formula; space group; system; expt.; method; remark; result
HfCoGe2; No. 129; (110)-plane biaxial strain: +4.5%; -; r2SCAN; -; "near-Fermi-level density of states (DOS, window half-width ≈ 0.2 eV) 0.456 states/eV per atom; strain energy per atom 54.37 meV per atom; mean biaxial stress (tension positive) 11.33 GPa"
cadmium(II) sulfide; No. 160; (0001)-plane biaxial strain: +1.5%; unstrained CdS (phase not stated): band gap 2.4 eV (bulk macrocrystals); DD-RSH-CAM; -; calculated electronic band gap 2.59 eV
LaAlTe2; No. 6; -; -; r2SCAN; -; V/N 29.8 Å³/atom
dizinc stannate; No. 55; -; -; optB86b-vdW; doubtful: it includes the strain energy of another functional's geometry; E_form -1.70 eV atom⁻¹
AlV3O6; No. 146; -; -; PBEsol+SOC; not the ground state; "near-Fermi-level density of states (DOS, window half-width ≈ 0.2 eV) 0.713 states/eV per atom; largest on-site spin moment 1.881 μ_B; maximum absolute m_orb over all atomic sites 0.049 μ_B"
Pd7Zn; No. 139; -; -; GFN1-xTB (tight binding); without LO-TO splitting; maximum zone-center phonon frequency (no LO-TO splitting) 179 cm⁻¹
Li2InGaS4; No. 82; -; -; DD-r²SCANH; -; calculated smallest direct gap 4.458 eV
YHfIrZn; No. 216; -; -; LAK; -; V/N 19.9 Å³/atom